DFT results

We ran r2SCAN meta-GGA on CaRhSn5 (space group P4/mmm) and found that its bandwidth of hyperbolic dispersion is 0.00 eV and its average interband dielectric loss factor ε″ over the 800–2500 nm band is 55.
We ran r2SCAN meta-GGA on Au6SnBi (space group Pmm2) and found that its bandwidth of hyperbolic dispersion is 0.00 eV and its average interband dielectric loss factor ε″ over the 800–2500 nm band is 55.